Simulation summary

Formula; Symmetry; System; Method; Result
LaIrPdSb2; P4/nmm; -; WC; density of states within about 0.2 eV of the Fermi level 0.426 states/eV per atom
Al1 Ni6 Se2; #107; lattice parameters set to Ni6AlTe2 values; r2SCAN meta-GGA; density of states within about 0.2 eV of the Fermi level 0.677 states/eV per atom
Fe1 La2 Te1; #166; -; HSE06 hybrid DFT; "density of states within about 0.2 eV of the Fermi level 0.450 states/eV per atom; spin polarisation near the Fermi level -6.29 %; shear modulus (Hill average) 19.57 GPa; Young's modulus (Hill average) 51.16 GPa; elastic constant C11 69.96 GPa; elastic constant C12 22.94 GPa"
Fe1 Ni1 Ti1 Zn1; #216; lattice parameters set to TiFeNiAl values; DFT (PBEsol); "density of states within about 0.2 eV of the Fermi level 0.318 states/eV per atom; mean Fermi velocity 2.760 10⁵ m/s; shear modulus (Hill average) 81.44 GPa; Young's modulus (Hill average) 212.3 GPa; elastic constant C11 254.4 GPa; elastic constant C12 142.7 GPa"